| Formula | System | Functional | Remark | Solute-induced increase in specific grain boundary resistance [fΩ m²] | Area-specific resistance [fΩ m²] | Electron reflection coefficient R (mean) [%] | Landauer–Büttiker conductance per unit area [×10¹⁵ S/m²] |
|---|---|---|---|---|---|---|---|
| Ag substituting for Ti at the (011) twin boundary in C54 TiSi2 | 3.53 solute atoms per nm², with a the shortest axis and c the longest | LAK + Landauer transport | the same calculation in r2SCAN missed its lab check on pure metals' clean boundaries; may not be converged | 2.9 | 3.71 | 69.5 | 0.1875 |